Simulation summary

| Crystal | Space group | Functional | Result |
|---|---|---|---|
| MoWCO | P3m1, trigonal | DFT (PBE) | density of states within about 0.2 eV of the Fermi energy 0.392 states/eV per atom; Fermi-surface average of v_F 2.924 10⁵ m/s; arithmetic mean of the Voigt and Reuss shear moduli 75.79 GPa; E_VRH 206.1 GPa; elastic stiffness c11 353.4 GPa; elastic stiffness c12 150.3 GPa |
| CoGa2Te4 | P-42m | PET-OMat-S (machine-learned potential) | elastic stiffness c44 18.88 GPa; ω_max(Γ) of the simulation cell 216.7 cm-1; isotropic Poisson ratio (VRH) 0.302; longitudinal wave velocity of the polycrystalline aggregate 3.025 km/s; polycrystalline transverse sound velocity 1.610 km/s; elastic Debye temperature θ_D 171.0 K |